Computed values

Within r²SCAN, Ge on Al's site in CuAu-ordered GaAlAs2 (P-4m2) (an ordered alloy) is found to have a germanium Bader net charge at a total defect charge of +1 of 0.55 e. Within RPBE//rev-vdW-DF2, Mo(N(CH3)2)4 adsorbed on Mo(110) precovered with 4.6 H per nm² (surface cell area 1.75 nm²) (remark: the same calculation in rev-vdW-DF2 missed its lab check on clean surfaces) is found to have an E_ads (negative if bound) of -0.53 eV. polar orthorhombic (Pca21) HfO2 with Mn on 6.25% of the cation sites and compensating vacancies on 3.12% of the O sites (stress-free, one quasi-random Hf30Mn2O62 cell, uniform polarization reversal with oxygen crossing the cation planes, through Pbcm) was studied in r²SCAN (remark: the same calculation in r2SCAN+rVV10 missed its lab check; real films switch at far lower fields), where its homogeneous-switching coercive field from the path's steepest slope, forward equals 18.4 MV/cm and its homogeneous-switching coercive field from the path's steepest slope, backward equals 18.5 MV/cm. In on Zn's site in wurtzite ZnO (P63mc) was studied in r²SCAN with HSE06 band edges + a hydrogenic model with r²SCAN's band mass (remark: the host's gap may be too narrow; this method missed its lab check), where its charge-state transition level (+/0) referenced to the VBM equals 2.51 eV and its charge-state transition level (+/0) under the CBM equals 0.03 eV. Measurements on ZnO (wurtzite, P63mc) find a defect level below the conduction band of 63.2 meV (for In, donor, Zn site, liquid-helium temperature). B incorporated on the Si sublattice (BSi) in alpha-quartz silica (charge -1, C2 symmetry, local vibrational mode: the highest of 2, in a phonon gap) was studied in r²SCAN (remark: its lab check passed, but had no case like this; may lie within the host's longitudinal optical band), where its harm. freq. equals 905 cm⁻¹ and its harmonic LVM frequency for ¹⁰B instead of ¹¹B at the defect B site equals 934 cm⁻¹. Within PBEsol + Boltzmann transport with a constant relaxation time, cubic Laves phase Au₂Pb (r2SCAN-optimized geometry) (remark: the same calculation in r2SCAN missed its lab check on Hall coefficients for a constant mean free path) is found to have a weak-field ordinary Hall coefficient at 295 K of -27.8 ×10⁻¹⁰ m³/C. Within HSE, interstitial C near the SiO₂/4H-SiC interfaces on both polar faces (4.2 Å into the 4H-SiC from interface 1, the Si face, (0001), of 4H-SiC against SiO₂, bonded to 1 C + 2 Si at charge +2, bonded to 1 C + 3 Si at charge -2) (remark: one site in one model; its depth differs with its charge; this method missed its lab check) is found to have an isotropic C-13 hyperfine parameter of the atom with the largest spin population, charge -1 of 39.3 MHz. Within HISS, a Ti interstitial (Tiᵢ) in 4H-silicon carbide (N↑ − N↓ equivalent to 3 μB at q = +1 and 2 μB at q = 0) (remark: the spin is unsure; such values missed their lab check) is found to have a classical (Franck-Condon) emission energy for radiative electron capture at charge +1 of 0.06 eV, a vertical excitation energy from the defect level to the CBM, initial charge state 0 of 0.67 eV, a vertical transition energy for radiative hole capture, initial charge state 0 of 3.01 eV and a vertical photoionization energy for hole emission from charge state +1 of 3.62 eV. gaseous N(OH) (name: hydroxonitrogen) was studied in ωB97M-V//ωB97X-D3(BJ), where its ground-state spin multiplicity (2S + 1) equals 3. Within r²SCAN with semicore states, an O atom (bonded to 2 In and 1 Ga at 1.81 to 2.14 Å) in amorphous indium-gallium oxide (1:1 In:Ga) (quenched structure 2, no defects) (remark: such values missed their lab check; a learned potential made the glass) is found to have a NQCC C_Q for ¹⁷O of 5.22 MHz. A Ru interstitial (Ruᵢ) in monoclinic hafnia (N↑ − N↓ equivalent to 2 μB at q = +2 and 1 μB at q = +1) was studied in HISS (remark: the spin is unsure), where its ΔQ (+2/+1) equals 1.79 amu^½ Å and its maximum atomic displacement between charge states +2 and +1 equals 0.08 Å. the reaction [Zn(SO₄)(H₂O)₅](aq) ⇌ [Zn(SO₄)(OH)(H₂O)₄]⁻(aq) + H⁺(aq) (ligand, in any protonation state: sulfate) was studied in PBE0-D3(BJ)/SMD//B3LYP-D4 with no outer waters and a literature proton hydration energy (remark: the same calculation in ωB97M-V/SMD missed its lab check; the method's mean absolute error on like measurements is 4.1 log units), where its acidity constant pK_a at 25 °C equals 13.0.